Computed values

HgGaAlTe₂SSe (P1, No. 1) was studied in PBEsol, where its bulk elastic modulus equals 34 GPa.

Mg2AgZnHg2 (C2/m) was studied in HSE06, where its bulk elastic modulus equals 64 GPa.

Within PET-OMat-S (machine-learned potential), WAg₂ (Immm, No. 71) is found to have a bulk elastic modulus of 147 GPa.

Within rVV10, MoPtS₃Te (P3m1, No. 156) is found to have a bulk elastic modulus of 46 GPa.

InGaSe₂Te (Cm, No. 8) was studied in optPBE-vdW, where its bulk elastic modulus equals 26 GPa.

Within MACE-MPA-0 (machine-learned potential), Ce2FeCo3P4 (C222) is found to have a bulk elastic modulus of 108 GPa.

GaAlB₂As₃P (Pm, No. 6) was studied in PBEsol, where its bulk elastic modulus equals 96 GPa.

Within PBEsol, Al₅PAs₂Sb₂ (Imm2, No. 44) is found to have a bulk elastic modulus of 66 GPa.

Within PBEsol, HfPd₂Cu (P4/mmm, No. 123) is found to have a bulk elastic modulus of 182 GPa.

Within PBEsol, LaSc₂In₃ (P4/mmm, No. 123) is found to have a bulk elastic modulus of 66 GPa.

Within MACE-MPA-0 (machine-learned potential), Sc₄Ir₂Pt (R3̄m, No. 166) is found to have a bulk elastic modulus of 124 GPa.

Within PET-OMAD-S (machine-learned potential), RbCsSc2S4 (P-6m2) is found to have a bulk elastic modulus of 51 GPa.

FeCo₂Pt (P4/mmm, No. 123) was studied in SevenNet-l3i5 (machine-learned potential), where its bulk elastic modulus equals 263 GPa.

AlInN₂ (Pmn2₁, No. 31) was studied in PBEsol, where its bulk elastic modulus equals 163 GPa.

TiMoTe₄ (Pmmn, No. 59) was studied in rVV10, where its bulk elastic modulus equals 38 GPa.

GaInAsBi (P3m1, No. 156) was studied in PBEsol, where its bulk elastic modulus equals 47 GPa.

Ga₂BiSbO₈ (Immm, No. 71) was studied in MACE-MPA-0 (machine-learned potential), where its bulk elastic modulus equals 168 GPa.

Within PET-OMat-S (machine-learned potential), Li2Ca2AsP (P-4m2) is found to have a bulk elastic modulus of 37 GPa.

Within PET-OMat-S+D3(BJ) (machine-learned potential), Ti3PtS4Se2Te2 (P1) is found to have a bulk elastic modulus of 40 GPa.

MoGaO4 (I41md) was studied in PBEsol, where its bulk elastic modulus equals 219 GPa.

Ti₂Ta₂C₃ (C2/m, No. 12) was studied in PBEsol, where its bulk elastic modulus equals 236 GPa.

Within PET-OMAD-S (machine-learned potential), V₄SiGe₃ (R3, No. 146) is found to have a bulk elastic modulus of 167 GPa.

Within PBEsol, KBaSeCl (P4/mmm, No. 123) is found to have a bulk elastic modulus of 30 GPa.

Within BLYP, SrCoO₆I (P312, No. 149) is found to have a bulk elastic modulus of 84 GPa.

Within PBEsol, Mg₆ZnGa (Pm3̄, No. 200) is found to have a bulk elastic modulus of 43 GPa.

HfTaGe₄ (C2/m, No. 12) was studied in PET-OMat-S (machine-learned potential), where its bulk elastic modulus equals 114 GPa.

Within MACE-MPA-0 (machine-learned potential), MnPdNi₁₀ (C2/m, No. 12) is found to have a bulk elastic modulus of 196 GPa.

lithium tetraselenophosphate (Li₃PSe₄) (P4̄3m, No. 215) was studied in PBEsol, where its bulk elastic modulus equals 9 GPa.

Within PBEsol, Ir2Ag5 (C2/m) is found to have a bulk elastic modulus of 151 GPa.

Within SevenNet-0 (machine-learned potential), FeNiAs (P-62m) (remark: not the ground state) is found to have a bulk elastic modulus of 113 GPa.

Within SevenNet-0 (machine-learned potential), Rb₂BeO₂ (Ibam, No. 72) is found to have a bulk elastic modulus of 25 GPa.

sinoite (disilicon dinitride oxide) was studied in PBEsol, where its bulk elastic modulus equals 125 GPa.